According to LDA, N-site C in wurtzite InN (P6_3mc) (1 in 18) has a computed energy gap between occupied and unoccupied states of 0.000 eV. At the rev-vdW-DF2 level, Mo-site Sb in 2H-MoS2 (P6_3/mmc) (25% Sb) shows a computed energy gap between occupied and unoccupied states of 0.000 eV. According to PBE, a neutral Li interstitial defect in Hf3ZrO8 (Pmm2) (24-atom cell) has a computed energy gap between occupied and unoccupied states of 0.000 eV. At the WC level, a neutral Ge vacancy (site 2 of 3) in SiGe (C2/m) (36-atom cell) shows a computed energy gap between occupied and unoccupied states of 0.000 eV. At the PBE level, Ge-site As in Si7Ge (Cm) (1 in 4) shows a computed energy gap between occupied and unoccupied states of 0.000 eV. According to PBE+D3(BJ), Hg-site In in CdHgSe2 (P3m1) (25% In) has a computed energy gap between occupied and unoccupied states of 0.000 eV. According to RPBE, S-site As (next to 3 Cd and 1 Zn) in Cd2ZnS2Se (P3m1) (25% As) has a computed energy gap between occupied and unoccupied states of 0.000 eV. At the HSE06@PBE level, a neutral vacant Ge site in Zn2GeO4 (I-42d) (28-atom cell) shows a computed energy gap between occupied and unoccupied states of 1.915 eV, a net magnetic moment of the simulation cell (spin only) of 4 μB and a maximum atom-resolved spin moment of 0.461 μB. According to PBE, TaNbP2 (Imm2) (remark: doubtful) has a computed energy gap between occupied and unoccupied states of 0.055 eV. At the LDA level, a neutral Ge self-interstitial in SnGe7SSe7 (Pm) (32-atom cell) shows a computed energy gap between occupied and unoccupied states of 0.000 eV. At the revTPSS level, Nb-site Ti (site 2 of 2) in Nb2AsP (Pc) (1 in 16) shows a computed energy gap between occupied and unoccupied states of 0.000 eV. According to PBE+D3(BJ), HfZrS2Se2 (P-3m1) has a computed energy gap between occupied and unoccupied states of 0.045 eV. According to LDA, S-site P in SrS2 (I4/mcm) (1 in 16) has a computed energy gap between occupied and unoccupied states of 0.000 eV. According to PBEsol, a neutral Mo antisite on the W site in WMoO6 (P4mm) (32-atom cell) has a computed energy gap between occupied and unoccupied states of 0.067 eV. According to PBEsol, Si substituting for As (site 2 of 6) in In2GaAs3 (P3m1) (1 in 18) has a computed energy gap between occupied and unoccupied states of 0.000 eV. At the HSE06 level, Ti substituting for Y in YAlO3 (R32) (25% Ti) shows a computed energy gap between occupied and unoccupied states of 2.841 eV, a net magnetic moment of the simulation cell (spin only) of 1 μB and a maximum atom-resolved spin moment of 0.857 μB. According to PBE, Bi substituting for Te in Cd3Se2Te (P3m1) (1 in 4) (remark: doubtful: the moment doesn't fit the electron count, so bands are partly filled on this k-mesh) has a computed energy gap between occupied and unoccupied states of 0.000 eV. At the PBE+D3(BJ) level, a neutral Zr antisite on the Sn site in ZrSnS2Se2 (P3m1) (24-atom cell) shows a computed energy gap between occupied and unoccupied states of 0.125 eV. At the PBEsol level, a neutral Si vacancy (site 1 of 2) in Ba3SrSi8 (R32) (24-atom cell) shows a computed energy gap between occupied and unoccupied states of 0.000 eV. At the PBEsol level, a neutral vacant Te site in a sheet of HfTe2 (36-atom cell) shows a computed energy gap between occupied and unoccupied states of 0.000 eV. At the TPSS level, Sb4Se3Te3 (P-1) shows a computed energy gap between occupied and unoccupied states of 0.102 eV. At the PBE level, P-site Si (next to 3 Ga and 1 In) in InGaPAs (P3m1) (12.5% Si) shows a computed energy gap between occupied and unoccupied states of 0.000 eV. According to PBEsol, a neutral vacant P site (next to 4 Al) in InAlPSb (P-4m2) (32-atom cell) has a computed energy gap between occupied and unoccupied states of 0.000 eV. At the MS2 level, Fe substituting for Ga in wurtzite GaAs (P63mc) (25% Fe) (remark: doubtful: the moment doesn't fit the electron count, so bands are partly filled on this k-mesh) shows a computed energy gap between occupied and unoccupied states of 0.000 eV. At the HSE06 level, P substituting for Se in SnSSe (P2/m) (1 in 8) shows a computed energy gap between occupied and unoccupied states of 0.684 eV, a net magnetic moment of the simulation cell (spin only) of 1 μB and a maximum atom-resolved spin moment of 0.296 μB. At the PBE level, a neutral Cd self-interstitial in CdO (F-43m) (32-atom cell) shows a computed energy gap between occupied and unoccupied states of 0.000 eV. At the PBE0 level, a neutral Se antisite on the Bi site (site 2 of 3) in BiSbSe2 (P3m1) (36-atom cell) (remark: doubtful: the step to a band edge, which was taken from another method's bands, may not hold here) shows a computed energy gap between occupied and unoccupied states of 0.000 eV. According to PBE0@PBE, N-site C (next to 1 Ge and 2 Si) in GeSi5N8 (I-4) (6.25% C) has a computed energy gap between occupied and unoccupied states of 2.976 eV, a net magnetic moment of the simulation cell (spin only) of 1 μB and a maximum atom-resolved spin moment of 0.228 μB. According to rev-vdW-DF2, a neutral Mo-on-W antisite in WMoS2Te2 (P3m1) (24-atom cell) has a computed energy gap between occupied and unoccupied states of 0.060 eV. At the PBEsol+D3 level, In-site Pb (next to 3 P and 1 Sb) in In4Al4P4Sb3As (R3m) (1 in 8) shows a computed energy gap between occupied and unoccupied states of 0.000 eV. At the r2SCAN level, In4GaAs5 (Imm2) shows a computed energy gap between occupied and unoccupied states of 0.144 eV. According to PBEsol, Al substituting for Zn in Mg2Zn2SiGeS8 (C2/m) (1 in 4) has a computed energy gap between occupied and unoccupied states of 0.000 eV.